{"compound": "gaseous GaMe(OMe)", "system": "name: methoxo(methyl)gallium", "method": "ωB97M-V without VV10//ωB97X-D3(BJ)", "remark": "not checked against measurements", "static electronic polarizability (αxx + αyy + αzz)/3 [Å^3]": 10.2}
{"compound": "gaseous Fe(O2CH)2", "system": "name: bis(formato)iron", "method": "ωB97M-V without VV10//ωB97X-D3(BJ)", "remark": "not checked against measurements", "static electronic polarizability (αxx + αyy + αzz)/3 [Å^3]": 8.42}
{"compound": "gaseous TaCl3", "system": "name: tantalum trichloride", "method": "ωB97M-V without VV10//ωB97X-D3(BJ)", "remark": "not checked against measurements; a ground state's spin is unsure; spin-contaminated", "static electronic polarizability (αxx + αyy + αzz)/3 [Å^3]": 13.2}
{"compound": "gaseous Si(OH)(OMe)3", "system": "name: hydroxytrimethoxysilane", "method": "ωB97M-V without VV10//ωB97X-D3(BJ)", "remark": "not checked against measurements", "static electronic polarizability (αxx + αyy + αzz)/3 [Å^3]": 11.3}
{"compound": "gaseous MgH(OiPr)", "system": "name: hydrido(isopropoxo)magnesium", "method": "ωB97M-V without VV10//ωB97X-D3(BJ)", "remark": "not checked against measurements", "static electronic polarizability (αxx + αyy + αzz)/3 [Å^3]": 10.6}
{"compound": "gaseous Zn(EtCp)", "system": "name: (ethylcyclopentadienyl)zinc", "method": "ωB97M-V without VV10//ωB97X-D3(BJ)", "remark": "not checked against measurements", "static electronic polarizability (αxx + αyy + αzz)/3 [Å^3]": 16.3}
{"compound": "gaseous BrO2", "system": "name: bromine dioxide", "method": "ωB97M-V without VV10//ωB97X-D3(BJ)", "remark": "not checked against measurements", "static electronic polarizability (αxx + αyy + αzz)/3 [Å^3]": 5.04}
{"compound": "gaseous ZnEt(NMe2)", "system": "name: (dimethylamido)(ethyl)zinc", "method": "ωB97M-V without VV10//ωB97X-D3(BJ)", "remark": "not checked against measurements", "static electronic polarizability (αxx + αyy + αzz)/3 [Å^3]": 13.1}
{"compound": "gaseous CrO2H2", "system": "name: dihydridodioxochromium", "method": "ωB97M-V without VV10//ωB97X-D3(BJ)", "remark": "not checked against measurements", "static electronic polarizability (αxx + αyy + αzz)/3 [Å^3]": 6.20}
{"compound": "gaseous Ni(CO)3(PF3)", "system": "name: tricarbonyl(trifluorophosphine)nickel", "method": "ωB97M-V without VV10//ωB97X-D3(BJ)", "remark": "not checked against measurements", "static electronic polarizability (αxx + αyy + αzz)/3 [Å^3]": 14.2}
{"compound": "gaseous MoO2(NEtMe)", "system": "name: (ethylmethylamido)dioxomolybdenum", "method": "ωB97M-V without VV10//ωB97X-D3(BJ)", "remark": "not checked against measurements", "static electronic polarizability (αxx + αyy + αzz)/3 [Å^3]": 13.9}
{"compound": "gaseous Mo(CO)6", "system": "name: hexacarbonylmolybdenum", "method": "ωB97M-V without VV10//ωB97X-D3(BJ)", "remark": "not checked against measurements", "static electronic polarizability (αxx + αyy + αzz)/3 [Å^3]": 21.0}